At the rev-vdW-DF2 level, SiH3SiH2SiH2 adsorbed on Si-terminated PtSi(011) (axes b < a < c) precovered with 6.3 Cl per nm² (1.58 nm² cell) shows a shortest bond from adsorbate Si to surface Pt of 2.38 Å, a shortest bond from adsorbate H to surface Pt of 1.85 Å, a longest Si-H bond length within the adsorbate of 1.64 Å and a longest Si-Si bond length within the adsorbate of 2.37 Å.